First-principles data

| Formula | Space group | Case | Theory | Remark | Result |
|---|---|---|---|---|---|
| orthorhombic Pt2AgCu5 | Cmmm | ε_biax = +1.5% in the (010) plane | PBEsol | doubtful | density of states within about 0.2 eV of the Fermi level 0.371 states/eV per atom |
| CsCl-type IrAl | - | pressurized to 2 GPa | PBE | doubtful | density of states within about 0.2 eV of the Fermi level 0.279 states/eV per atom |
| orthorhombic TaSi2C3 | Imm2 | - | PBE | - | density of states within about 0.2 eV of the Fermi level 0.368 states/eV per atom |
| CoPdNi2 | I-4m2 | on the lattice of PtPdNi2 | PBEsol | - | density of states within about 0.2 eV of the Fermi level 1.411 states/eV per atom; mean Fermi velocity 2.415 10⁵ m/s; spin polarisation near the Fermi level -77.22 %; largest spin moment on one atom 1.912 μB; Drude plasma energy (mean over directions) 5.730 eV; Drude plasma energy (in the basal plane) 5.852 eV |
| tetragonal tin monophosphide | - | ε_biax = -3% in the (001) plane | r²SCAN | - | density of states within about 0.2 eV of the Fermi level 0.221 states/eV per atom; mean Fermi velocity 14.51 10⁵ m/s |
| tetragonal SiSn | I-4m2 | pressurized to 6 GPa | PBE | - | density of states within about 0.2 eV of the Fermi level 0.386 states/eV per atom; mean Fermi velocity 12.72 10⁵ m/s |
| monoclinic MoReS3Se | Pm | - | r²SCAN+rVV10 | - | density of states within about 0.2 eV of the Fermi level 0.493 states/eV per atom |
| rhombohedral Nb4ZrCN4 | R3m | pressurized to 7.5 GPa | SCAN | - | density of states within about 0.2 eV of the Fermi level 0.425 states/eV per atom |
| tetragonal Pd3Bi2AlBr2 | I-4m2 | lattice fixed to that of Pd3Bi2AlI2 | PBE+D3(BJ) | - | density of states within about 0.2 eV of the Fermi level 0.347 states/eV per atom |
| hexagonal Zr3Cu4Ge2 | P-62m | under uniaxial strain of +2% in the [1-100] direction, other dimensions fixed | PBE | - | density of states within about 0.2 eV of the Fermi level 0.383 states/eV per atom |
| tetragonal CuSn2ZnO4 | P4mm | - | rev-vdW-DF2 | - | density of states within about 0.2 eV of the Fermi level 0.287 states/eV per atom |
| orthorhombic In2TeP | Imma | - | PBEsol | - | density of states within about 0.2 eV of the Fermi level 0.237 states/eV per atom |
| palladium | - | - | PBEsol | - | density of states within about 0.2 eV of the Fermi level 2.148 states/eV per atom; mean Fermi velocity 2.949 10⁵ m/s |
| HfRu2NiSi4 | Pm | +0.5% uniaxial strain along [001] | PBEsol | - | density of states within about 0.2 eV of the Fermi level 0.332 states/eV per atom; energy relative to the unstrained cell 0.153 meV/atom; uniaxial stress, positive in tension 0.732 GPa |
| tetragonal Fe3IrPtNi | P4mm | - | PBEsol | not the ground state; doubtful | density of states within about 0.2 eV of the Fermi level 1.203 states/eV per atom; spin polarisation near the Fermi level -46.32 % |
| tetragonal Pd5TlSe | P4/mmm | - | PBEsol | - | density of states within about 0.2 eV of the Fermi level 0.460 states/eV per atom |
| monoclinic AgCrTiS4 | P2/m | lattice fixed to that of AgCrHfS4 | PBE | doubtful | density of states within about 0.2 eV of the Fermi level 0.065 states/eV per atom; spin polarisation near the Fermi level 28.14 % |
| cubic Hf4C3N | Pm-3m | - | PBE | - | density of states within about 0.2 eV of the Fermi level 0.170 states/eV per atom |
| cubic lutetium monosulfide | F-43m | - | revPBE | - | density of states within about 0.2 eV of the Fermi level 0.462 states/eV per atom; mean Fermi velocity 6.205 10⁵ m/s |
| cubic Pd2AuBi | Fm-3m | - | vdW-DF-cx | - | density of states within about 0.2 eV of the Fermi level 0.364 states/eV per atom; mean Fermi velocity 7.923 10⁵ m/s |
| orthorhombic Mn2PtNi5 | Pmmm | uniaxially strained by +1% along [100] | WC | - | density of states within about 0.2 eV of the Fermi level 1.118 states/eV per atom; spin polarisation near the Fermi level 16.15 %; largest spin moment on one atom 3.095 μB |
| Au5Sn | R32 | -4.5% uniaxial strain along [1-100] | SCAN | - | density of states within about 0.2 eV of the Fermi level 0.256 states/eV per atom |
| Mg5In | P-62m | +2.4% biaxial strain in the (0001) plane | revPBE+D3(BJ)+SOC | doubtful | density of states within about 0.2 eV of the Fermi level 0.424 states/eV per atom |
| rhombohedral Hg2SeTe | R-3m | - | PBEsol | - | density of states within about 0.2 eV of the Fermi level 0.600 states/eV per atom; mean Fermi velocity 6.261 10⁵ m/s |
| tetragonal HgZnS2 | P4/mmm | - | PBEsol | - | density of states within about 0.2 eV of the Fermi level 0.271 states/eV per atom; mean Fermi velocity 6.714 10⁵ m/s |
| orthorhombic VOSe | Cmmm | uniaxially strained by -3.6% along [100] | PBEsol | - | density of states within about 0.2 eV of the Fermi level 0.652 states/eV per atom; spin polarisation near the Fermi level 69.59 %; largest spin moment on one atom 1.105 μB; energy relative to the unstrained cell 19.48 meV/atom; uniaxial stress, positive in tension -11.39 GPa |
| hexagonal La2Ru2I | P63/mmc | - | r²SCAN+rVV10 | - | density of states within about 0.2 eV of the Fermi level 0.959 states/eV per atom |
| monoclinic Co7Cu | C2/m | uniaxially strained by +1% along [001] | PBEsol | - | density of states within about 0.2 eV of the Fermi level 1.078 states/eV per atom; spin polarisation near the Fermi level -71.76 %; largest spin moment on one atom 1.672 μB; energy relative to the unstrained cell 0.475 meV/atom; uniaxial stress, positive in tension 1.752 GPa |
| orthorhombic V3GeN | Cmcm | pressurized to 10 GPa | PBEsol | - | density of states within about 0.2 eV of the Fermi level 0.704 states/eV per atom |
| orthorhombic IrPtGe2 | Pmn21 | - | rev-vdW-DF2 | - | density of states within about 0.2 eV of the Fermi level 0.152 states/eV per atom |
| W3GePb5 | Fmm2 | - | PBE | - | density of states within about 0.2 eV of the Fermi level 0.682 states/eV per atom |
| TaNbN2 | C2/m | +1.5% biaxial strain in the (001) plane | revPBE | - | density of states within about 0.2 eV of the Fermi level 0.186 states/eV per atom |